DFT results

r2SCAN with HSE06 band edges run on 2H-SiC [P6₃mc], Ti atom occupying a Si lattice site finished: acceptor ionization energy (0/1-) = 3.09 eV, (0/1-) CTL below the CBM = 0.08 eV; vs measured: SiC (4H, P63mc): defect level below the conduction band 0.11 eV (for Ti, acceptor, shallower of two Ti levels)
DD-RSH-CAM run on Si2SeS3 [Cm], Se on S's site, site 2a at 0.62 0 0.32 finished: (1+/0) CTL above the VBM = 0.28 eV, donor ionization energy (1+/0) = 4.17 eV